First-principles data

| Compound | Symmetry | System | Method | Calculated largest energy gap near the Fermi level [eV] | Calculated HOMO-LUMO energy gap ΔE_HL [eV] |
|---|---|---|---|---|---|
| ordered Ge₁.₅Si₁.₅N₄ | P6̄, no. 174 | Sb(Ge), 1 in 6 | DFT (PBEsol) | 1.967 | 0.000 |
| Be₂Na₂O₃ | P2₁/c, no. 14 | Ag(Na), 1 in 8 | PBE0@PBE | 5.665 | 5.665 |